{"compound": "NbCoSn half-Heusler", "system": "119Sn Mössbauer spectrum", "method": "r2SCAN meta-GGA", "isomer shift against CaSnO3 or SnO2 (Sn) [mm/s]": 1.44, "quadrupole splitting (Sn) [mm/s]": 0.00}
{"compound": "K3AgSn3Se8", "space_group": "#125", "method": "r2SCAN+rVV10", "elastic constant (C11) [GPa]": 36.4, "elastic constant (C12) [GPa]": 10.7, "elastic constant (C13) [GPa]": 13.0, "elastic constant (C33) [GPa]": 63.2, "elastic constant (C44) [GPa]": 10.3, "elastic constant (C66) [GPa]": 11.4}
{"compound": "MgFeCrO4", "space_group": "#74", "method": "r2SCAN+U", "shear modulus [GPa]": 75.3, "Young's modulus [GPa]": 198, "Poisson ratio": 0.32, "density [g/cm³]": 4.39, "hydrostatic bulk modulus [GPa]": 180, "universal anisotropy index": 0.54}
{"compound": "Nb5GaB2", "space_group": "#140", "method": "r2SCAN meta-GGA", "permittivity at 633 nm (ε1)": 3.6, "permittivity at 633 nm (ε2)": 24}
{"compound": "Ba2NiRhZn6", "space_group": "#166", "method": "r2SCAN meta-GGA", "resistivity times mean free path along worst axis [×10⁻¹⁶ Ω m²]": 39.1}
{"compound": "TlGeI3", "space_group": "Pnma", "method": "r2SCAN+rVV10", "elastic constant (C11) [GPa]": 23.5, "elastic constant (C12) [GPa]": 17.6, "elastic constant (C13) [GPa]": 18.6, "elastic constant (C22) [GPa]": 37.6, "elastic constant (C23) [GPa]": 14.2, "elastic constant (C33) [GPa]": 39.0}
{"compound": "Y2Ni4PdAs3", "space_group": "#115", "method": "r2SCAN meta-GGA", "permittivity at 633 nm (ε1)": 0.29, "permittivity at 633 nm (ε2)": 15}
{"compound": "RbLiB2Br8", "space_group": "#148", "method": "r2SCAN+rVV10", "mean Bader basin volume (Rb) [Å³]": 28.0, "mean Bader basin volume (Li) [Å³]": 4.1, "mean Bader basin volume (B) [Å³]": 4.5, "mean Bader basin volume (Br) [Å³]": 34.6}
{"compound": "VFe5Al4", "space_group": "#123", "method": "r2SCAN meta-GGA", "interband ε2 (3 eV)": 20, "interband ε2 (5 eV)": 11}
{"compound": "SrLa3P4", "space_group": "#13", "method": "r2SCAN+rVV10", "electrons per atom (filled shells, La 5d)": 2.0, "electrons per atom (filled shells, La 4f)": 0.2, "band centre from the Fermi level (filled shells, La 4f) [eV]": -0.69, "electrons per atom (filled shells, P 3p)": 4.1, "band centre from the Fermi level (filled shells, P 3p) [eV]": -1.02}
{"compound": "Cs2Ba(O2)2", "space_group": "#122", "method": "r2SCAN meta-GGA", "mean electron mass [electron masses]": 2.40}
{"compound": "Zn3Ni5Fe16O32", "space_group": "#1", "method": "r2SCAN+U", "energy of formation [eV per atom]": -1.6}
{"compound": "C5H12ClN3O2", "space_group": "#4", "method": "r2SCAN+rVV10 shifted to the HSE06 gap", "refractive index at 589 nm (at 38° from c)": 1.59, "refractive index at 589 nm (at 31° from a)": 1.66, "refractive index at 589 nm (along b)": 1.72}
{"compound": "Mg2ScCl6", "space_group": "P-1", "method": "r2SCAN+rVV10", "other spins edge below the valence band top [eV]": 4.37, "other spins edge above the conduction band bottom [eV]": 0.11}
{"compound": "InTiSn2Cl8", "space_group": "#2", "method": "r2SCAN+U+rVV10", "hole mass within layers [m_e]": 4.3, "hole density of states mass [m_e]": 2.6, "effective density of valence states at 300 K [per cm³]": 1e+20, "distance to the next valence band of its spin [eV]": 0.16, "distance to the valence top of the other spin [eV]": 0.22}
{"compound": "Ho3Co4Ge13", "space_group": "#223", "method": "r2SCAN meta-GGA", "energy of formation [eV per atom]": -0.3}
{"compound": "La6RuGa3", "space_group": "#14", "method": "r2SCAN meta-GGA", "field gradient Vzz (Ru) [×10²¹ V/m²]": -11.0, "field gradient's asymmetry (Ru)": 0.10, "quadrupole coupling size (Ru) [MHz]": 123, "highest NQR line (Ru) [MHz]": 36.8}
{"compound": "ZnMnTe2", "space_group": "#115", "method": "r2SCAN+rVV10 shifted to the HSE06 gap", "theoretical onset above band gap [eV]": 0.05, "onset of direct absorption at 10 per μm [eV]": 3.16, "direct absorption at 589 nm [per μm]": 0.00, "efficiency of an ideal solar cell 0.5 μm thick by direct absorption [%]": 9.1}
{"compound": "Y4PtPS2", "space_group": "#10", "method": "r2SCAN meta-GGA", "colour CIELAB (L*)": 58, "colour CIELAB (a*)": -8, "colour CIELAB (b*)": -8, "colour CIELAB (C*)": 11}
{"compound": "Er2Rh3Ge5", "space_group": "C2/c", "method": "r2SCAN meta-GGA", "states at the Fermi level [per eV per atom]": 0.44}
{"compound": "TiPtAuAl", "space_group": "F-43m", "method": "HSE06 hybrid DFT", "theoretical band gap [eV]": 0.0}
{"compound": "AgFeP2O7", "space_group": "#14", "method": "r2SCAN+U", "gap slope with pressure [meV/GPa]": -10.7, "theoretical gap slope with log volume [eV]": 0.95, "theoretical least direct gap slope with log volume [eV]": 0.97, "log moment slope with log volume": 0.02, "hydrostatic bulk modulus [GPa]": 89.3}
{"compound": "LiScPdGe", "space_group": "#216", "method": "r2SCAN meta-GGA", "theoretical band gap [eV]": 0.7}
{"compound": "Chevrel-phase SnMo6S8", "method": "r2SCAN meta-GGA", "interband ε2 (0.5 eV)": 14, "interband ε2 (0.75 eV)": 6.2, "interband ε2 (1 eV)": 4.1, "interband ε2 (1.25 eV)": 2.5, "interband ε2 (1.5 eV)": 11, "interband ε2 (2 eV)": 12}
{"compound": "CrV6Sb3O24", "space_group": "#146", "method": "r2SCAN+U shifted to the HSE06 gap", "refractive index at 589 nm (across c)": 2.00, "refractive index at 589 nm (along c)": 1.99}
{"compound": "AuGaS2", "space_group": "#7", "method": "r2SCAN meta-GGA", "nearest neighbours (Ga–S) [Å]": 2.24, "nearest neighbours (Au–S) [Å]": 2.31}
{"compound": "Li2NiSnO4", "space_group": "I-4m2", "method": "r2SCAN+U", "electron mass (in the ab plane) [m_e]": 0.40, "electron mass (along c) [m_e]": 0.53}
{"compound": "La2Y3Pd2", "space_group": "#12", "method": "r2SCAN meta-GGA", "states at the Fermi level [per eV per atom]": 0.89}
{"compound": "YMg4Au5", "space_group": "#123", "method": "r2SCAN meta-GGA", "shear modulus [GPa]": 34.0, "Young's modulus [GPa]": 90.7, "Poisson ratio": 0.33, "density [g/cm³]": 10.5, "hydrostatic bulk modulus [GPa]": 90.0, "universal anisotropy index": 1.3}
{"compound": "HfNbSn", "space_group": "#107", "method": "r2SCAN meta-GGA", "interband ε2 (3 eV)": 20, "interband ε2 (5 eV)": 11}
{"compound": "FeRhAs6", "space_group": "#12", "method": "r2SCAN meta-GGA", "largest spin moment within a sphere [μB]": 1.20, "best other order less best altermagnet [meV per magnetic atom]": -2.6}
{"compound": "hauerite (MnS2)", "space_group": "Pa-3", "method": "r2SCAN meta-GGA", "electrons per atom (filled shells, Mn 3d)": 5.3, "band centre from the valence band top (filled shells, Mn 3d) [eV]": -3.18, "electrons per atom (filled shells, S 3p)": 4.6, "band centre from the valence band top (filled shells, S 3p) [eV]": -4.36}